Crystal; Space group; System; Method; Workfunction [eV]
In2SbS; P4/mmm; (110) face; r²SCAN+rVV10; 4.43
Co3PdN; Pm-3m; (111) surface; r²SCAN; 5.18
FeCo5Ga2; I4/mmm; (100) surface; r²SCAN; 4.78
RuIr2; Immm; (013) surface; r²SCAN; 5.34